DFT results

| formula | space group | case | functional | remark | result |
|---|---|---|---|---|---|
| unpassivated β-Ga2O3 (010) surface | - | etch step CF3I(g) → CF3 (on 1 O) + I (on 2 Ga), with the surface's Ga-O formed, and Ga-O and Ga-O parted (CF3I breaking its C-I bond), simulation box with 1.37 nm² in-plane area | rev-vdW-DF2//r2SCAN+rVV10 | not checked against measurements; the surface is metastable, as it has a lower form | initial-state adsorption energy E_ad (negative for binding) -0.86 eV; ΔE (separated reactants → product) -3.01 eV |
| bare Mo(110) surface | - | intact adsorbed TiI4, adsorbate coverage of 0.89 per nm² | r2SCAN on r2SCAN+rVV10 geometries | partly dissociated, with a bond stretched by over 18%; at best metastable, as a reacted form is lower | Φ_(surface+adsorbate) 3.88 eV |
| amorphous InGaZnO_x (In/Ga/Zn molar ratio 4/1/1) | - | O atom (bonded to 3 In and 1 Zn; 2.57 Å from the defect) at an O vacancy with one H 3.7 Å away (charge -1; as H on metal; the missing O was bonded to 4 In; the metals nearest to the vacant site are Ga at 1.7 Å, In at 1.7 Å, In at 1.8 Å, In at 3.2 Å and Zn at 3.6 Å) | r²SCAN | such values missed their lab check; a learned potential made the glass; it may ionize in a larger cell; metals trap two of the electrons, and in HSE06 such forms are almost never as stable as charge +1 | ¹⁷O quadrupole coupling constant (C_Q) 1.44 MHz; electric-field-gradient (EFG) asymmetry η 0.60 |
| surface-chlorinated monoclinic HfO2(-111), Cl coverage 2.3 terminal + 6.9 bridging per nm² | - | one impact of a neutral 15 eV Ar atom, incident along the normal, aimed at a point 0.1 Å from the highest atom, which is Cl, on a line that passes 0.07 Å from Cl 2.1 Å above the top and 0.70 Å from Hf 0.2 Å below the top, slab at 0 K | r2SCAN molecular dynamics | not checked against measurements; one trajectory, not a mean | angle of reflection θ_r of Ar relative to the normal 37 °; scattering angle of reflected Ar relative to the incident direction 143 ° |
| TiC | Fm-3m, cubic | Y replacing Ti | optB86b-vdW on r2SCAN geometries | not checked against measurements | defect formation energy of dissolved Y, chemical potentials fixed by bulk Y and bulk Ti 3.27 eV |
| Ge(111):H (1 H per top Ge) | - | etch step (*Ge)SiBr3 + HF(g) + H2O(g) → *GeH + H2O(g) + SiBr3F(g) (HF breaking the last Si-Ge back bond, with H2O as the proton's relay), simulation box with 1.25 nm² in-plane area | r2SCAN+rVV10 | its k-points omit Γ, so the gap may be too wide | E_HOMO (slab, before reaction, vs. vacuum) -4.96 eV; slab conduction band minimum (CBM) including surface states, relative to vacuum, before reaction -3.47 eV; E_HOMO of the reacted slab (E_vac = 0, any gas product removed) -4.69 eV; slab LUMO energy vs. vacuum after reaction, with any gas-phase product removed -3.20 eV |
| o-ZrO2 (Pca2₁, polar) | - | -3% biaxial strain relative to the polar phase's (011) plane, lowest-energy orientation for this phase | r2SCAN+rVV10 | - | volume per cation site 32.84 Å^3; mean polar shift of the anions from ideal fluorite positions 0.304 angstrom; half the trace of the in-plane stress tensor (tensile positive) -11.8 GPa |
| Y/V co-substituted Pca2₁ ZrO2 (Y on 6.25% of cation sites, V on 6.25% of cation sites) | - | fully relaxed, single Zr28Y2V2O64 SQS | r2SCAN+rVV10 | - | mass per unit volume 5.842 g/cc; effective polar phonon wavenumber 234 1/cm |
| α-cristobalite SiO2(101) surface with 4.9 single silanol groups per nm² | - | band of the O-H stretch of OH bonded to Si (one mode per cell) at the reacting site before the step O-SiMe3* + AlMe3 → O-AlMe2* + SiMe4 (earlier: SiMe3(NMe2) binds at O-H and loses NMe2 as HNMe2), computational cell 1.6 nm² in area | PBEsol | - | mean internuclear distance r of the bonds taking part in the stretch 0.975 angstrom |
| splitting of chemisorbed CH3CHC into adsorbed CH2CHC and a hydrogen adatom on Si-terminated Mo5Si3(110) | - | - | RPBE//rev-vdW-DF2 | not checked against measurements | reaction energy for separately adsorbed reactants and products 0.11 eV |
| solid Sn(C7H11N2)2 (C7H11N2 has SMILES CN(C)Cc1ccc[n-]1) | - | molecular crystal, sp. gr. P21/c, Z(primitive) = 4 | rev-vdW-DF2 | this method missed its lab check on differences between like compounds; probably too high, as the crystal has no thermal expansion or disorder | molar entropy of sublimation at T = 298 K and p = 1 bar 220 J/(mol K) |
| dangling bond on an N atom bonded to three Ga, near SiO2/polar-Al0.25Ga0.75N interfaces | - | 0.9 Å into the Al0.25Ga0.75N from interface 2, the N face, (000-1), of Al0.25Ga0.75N against SiO2, total charge 0, reaction: N-H → bare N + H on a nearby anion | HISS + transition-state theory with a kT/h prefactor | one path at one site in one model; not checked against measurements | log10(k_forward [s⁻¹]), ZPE included, at 125 °C -1.7; log10(k_forward [s⁻¹]), ZPE included, at 400 °C 4.5; log10 of the backward rate constant in s⁻¹, including ZPE correction, at 125 °C 8.8; log10 of the backward rate constant in s⁻¹, including ZPE correction, at 400 °C 10.7 |
| w-AlN | - | Li replacing Al adjacent to a vacant N site, charge +2, spin 1/2, about Cs symmetry, nucleus: Al with 4 N at 1.89 to 1.90 Å, 2.87 Å from the atom with the most spin | r2SCAN on HSE06 geometries | the isotropic part lacks core polarization | isotropic component of the aluminum-27 hyperfine interaction 7.41 MHz; ²⁷Al anisotropic hyperfine constant b (A∥ = a + 2b) 0.41 MHz |
| bare MgO(100) | - | Cl atom (bonded to Si, and to Mg of the surface; Cl-Si 2.29 Å, Cl-surface Mg 2.49 Å; one of 2 alike) of intact adsorbed SiHCl3, coverage 0.71 per nm² | HSE06 ΔSCF on r2SCAN+rVV10 geometries | its lab check passed, but had no case like this; a bond of the surface opens | Cl 2p3/2 core-level binding energy (CLBE, from the surface's pre-adsorption vacuum level, aligned to one measured peak) 203.11 eV |
| Si(100)-(2×1), with one Cl on each dimer atom | - | etch step (*Ge)(*Si)(*SiCl)SiCl + Cl(g) → (*Si)(*SiCl)SiCl2 + *Ge• (Cl• breaking the Si-Ge back bond, from the Si side; Ge in place of one of the site's Si neighbours), 1.18 nm² cell | HSE06-D3(BJ)//r2SCAN+rVV10 | this method missed its lab check on barriers; its electronic state is in doubt; other bonds change too; semilocal DFT tends to lower or remove radicals' barriers; the etchant has already bound at the start; the path was followed in a higher electronic state; the saddle may be that of another motion; without the halogen atom's spin-orbit coupling | apparent activation barrier relative to the separated reactants -0.09 eV |
| layered hexagonal GaN alloyed with Zn and Si (16.7% and 16.7% of the cation sublattice, respectively), flat layers imposed | - | lattice-matched in plane to wurtzite (0001), biaxially strained by -2%, one SQS supercell (Ga32Zn8Si8N48) | r2SCAN+rVV10 | - | average Bader charge of Ga 1.67 e; average Bader charge of Zn 1.11 e; average Bader charge of Si 3.15 e; average Bader charge of N -1.82 e |